Calculated properties

When La2Pd4GeSb3 in P-4m2 is calculated with DFT-r2SCAN, the calculated band-gap energy is 0.00 eV.

We ran r²SCAN+rVV10 on monoclinic C11H9N3O2 in P21, No. 4 and found that its calculated band-gap energy is 1.69 eV.

When cubic MnZn3S4 in P-43m, No. 215 is calculated with DFT-HSE06, the calculated band-gap energy is 3.19 eV.

When tetragonal VTaZrO6 in P42nm, No. 102 is calculated with r²SCAN+U, the calculated band-gap energy is 1.51 eV.

When LiSrB9O15 in R3c is calculated with DFT-HSE06, the calculated band-gap energy is 7.46 eV.

We ran DFT-HSE06 on tetragonal TcCaO4 in I41/a, No. 88 and found that its calculated band-gap energy is 1.76 eV.

When Ni2SeS3 in P-3m1 is calculated with DFT-HSE06, the calculated band-gap energy is 0.00 eV.

We ran DFT-HSE06 on HoUSe4 in C2/m (remark: 4f levels left out) and found that its calculated band-gap energy is 1.70 eV.

When triclinic SrK2AsS4 in P1, No. 1 is calculated with DFT-HSE06, the calculated band-gap energy is 2.64 eV.

We ran DFT-HSE06 on rhombohedral Mo2Ra3O6N2 in R-3m, No. 166 and found that its calculated band-gap energy is 4.40 eV.

We ran DFT-HSE06 on rhombohedral Pd4GeSe8 in R-3m, No. 166 and found that its calculated band-gap energy is 0.00 eV.

When monoclinic SnAuY2 in P21/m, No. 11 is calculated with DFT-r2SCAN, the calculated band-gap energy is 0.00 eV.